DFT results

Crystal & Case & Functional & Remark & lg(A/s⁻¹) for the forward reaction of the adsorbed reactant, T = 250 °C & log k (base 10, k in s⁻¹) for the surface reaction from the adsorbed state at 250 °C \\
\hline
Co (0001), bare & reaction Hf(NMe2)4 → Hf(NMe2)3* + NMe2* (Hf(NMe2)4 = tetrakis(dimethylamido)hafnium) at a full inhibitor layer of 3-hexyne (bound by hexyne → C6H9* + ½ H2; 3.4 per nm²), less one molecule per cell,, 1.47 nm² cell, gas at 10 Pa & transition-state theory on r²SCAN+rVV10 & not checked against measurements; from a constrained structure, not a true saddle; with estimated vibrations & 9.9 & -10.8 \\
amorphous HfO$_2$ surface with an OH density of 6.7 nm⁻² & reaction SiH3Me → SiH2Me* + H* (SiH3Me = methylsilane), 1.19 nm² cell, gas at 10 Pa & transition-state theory on r²SCAN+rVV10 & this method missed its lab check on sticking probabilities; one patch of a glass that a learned potential made; with estimated vibrations & 11.0 & 3.8 \\